Task: estimate the r2SCAN+rVV10 result for the reaction H2Se(g) → SeH* + H* (dissociative adsorption) at the two atoms of one dimer (bare Ge and bare Ge) on clean Ge(001)-(2×1) (surface supercell of 2.56 nm²).
Answer: product-state bond length of the newly formed Se–Ge bond 2.38 Å and product-state bond length of the newly formed H–Ge bond 1.54 Å